Computed values

At the r2SCAN ΔSCF on r2SCAN+rVV10 geometries level, a C atom (bonded to O and W, and to O of the surface) of intact adsorbed W(CO)6 on clean (-111)-oriented monoclinic HfO$_2$ surface (surface coverage 0.76 nm⁻²) (remark: its lab check passed, but had no case like this; less sure, as electrons probably drifted into a level that the hole pulls down) shows a binding energy E$_b$ of the carbon 1s level with respect to the vacuum level of the surface without adsorbates (calibrated to one measured line) of 292.28 eV.
At the r2SCAN ΔSCF on r2SCAN+rVV10 geometries level, a C atom (bonded to 3 H and N; one of 6 alike) of intact adsorbed SiH(NMe2)3 on surface of dried amorphous SiO$_2$, with exposed Si atoms under strain and 1.4 free OH per square nanometre (surface coverage 0.69 nm⁻²) (remark: its lab check passed, but had no case like this; one small patch, and a learned potential made the glass; the surface is metastable, as it has a lower form; at best metastable, as a reacted form is lower) shows a binding energy E$_b$ of the carbon 1s level with respect to the vacuum level of the surface without adsorbates (calibrated to one measured line) of 292.03 eV.